crystal, system, theory, remark, kinetic energy retained by the reflected xenon [eV], Xe energy retention on reflection [%], off-normal exit angle of the reflected Xe projectile [degrees], θ_scat of reflected Xe (measured from the incident direction) [degrees]
adsorbate-free monoclinic HfO₂(-111), "one impact of a neutral 50 eV Xe atom, normal incidence (θ = 0°), target point 0.1 Å from the highest Hf atom, passing 1.69 Å from O at top level and 0.10 Å from Hf 0.9 Å beneath the top, slab held at 0 K", r²SCAN molecular dynamics, "not checked against measurements; one trajectory, not a mean", 3.30, 6.6, 11, 169